Ti2IrNiCu2Al2 (P-4m2), neutral Al-on-Ir antisite, 32-atom cell; AM05; DOS within ~0.4 eV of EF 0.505 states/eV per atom
wolframite-type indium orthovanadate (P2/c), bromine-on-oxygen substitution (2-fold site), 1 out of 16; r²SCAN+rVV10; total magnetic moment per cell 1 Bohr magnetons; maximum site-projected spin moment 0.793 Bohr magnetons